With LAK on r2SCAN geometries, we obtain for a Ga atom (bonded to 4 O; 2.71 Å from the defect) at interstitial H (charge -1; as H on metal; nearest metals In at 1.9 Å, In at 2.0 Å, Ga at 2.7 Å, Ga at 2.8 Å and Zn at 3.0 Å) in melt-quenched amorphous InGaZnO4 (quench rate 3 K/ps) (remark: such values missed their lab check; a learned potential made the glass; usually not the lowest form at this charge) a ⁷¹Ga quadrupolar coupling constant C_Q of -8.1 MHz.
With DFT (r2SCAN), we obtain for a Ga atom (bonded to 4 O at 1.83 to 1.86 Å) in amorphous In-Ga-Zn oxide (In:Ga:Zn = 1:2:1) (defect-free, quenched sample 3) (remark: such values missed their lab check; a learned potential made the glass) a ⁷¹Ga quadrupolar coupling constant C_Q of 10.1 MHz and an EFG tensor asymmetry of 0.32.
Calculations on a Ga atom (bonded to 4 O at 1.82 to 1.86 Å) (the lower in coupling of 2 such) in amorphous In-Ga-Zn-O (In:Ga:Zn = 1:3:2) (melt-quench model no. 4, without defects) with LAK on r2SCAN geometries (remark: such values missed their lab check; a learned potential made the glass) yield a ⁷¹Ga quadrupolar coupling constant C_Q of 8.3 MHz.
With LAK on r2SCAN geometries, we obtain for a Ga atom (bonded to 6 O; 2.50 Å from the defect) at interstitial H (charge +1; as a hydroxyl; nearest metals Ga at 2.4 Å, Ga at 2.5 Å, Ga at 2.6 Å, Ga at 2.6 Å and Ga at 2.7 Å) in amorphous Ga2O3 (remark: such values missed their lab check; a learned potential made the glass) a ⁷¹Ga quadrupolar coupling constant C_Q of 9.1 MHz.
Calculations on a Ga atom (bonded to 5 O; 2.52 Å from the defect) at interstitial H (charge -1; as a hydroxyl; nearest metals Ga at 2.3 Å, In at 2.4 Å, In at 2.4 Å, Zn at 2.5 Å and Ga at 2.5 Å) in amorphous In-Ga-Zn-O (In:Ga:Zn = 2:2:1) with LAK on r2SCAN geometries (remark: such values missed their lab check; a learned potential made the glass; it may ionize in a larger cell; metals trap two of the electrons, and in HSE06 such forms are almost never as stable as charge +1) yield a ⁷¹Ga quadrupolar coupling constant C_Q of 7.6 MHz.
With LAK on r2SCAN geometries, we obtain for a Ga atom (neighbours O at 1.87, 1.92, 1.94, 1.95 and 2.02 Å; nearest metal Zn at 2.99 Å; 2.47 Å from the defect) at interstitial H (charge +1; as a hydroxyl; nearest metals Ga at 2.5 Å, Zn at 2.5 Å, Zn at 2.6 Å, Zn at 2.7 Å and In at 2.8 Å) in amorphous In-Ga-Zn-O (In:Ga:Zn = 1:1:4) (remark: such values missed their lab check; a learned potential made the glass; the sign means little, as η is near 1) a ⁷¹Ga quadrupolar coupling constant C_Q of 23.0 MHz and an EFG tensor asymmetry of 0.95.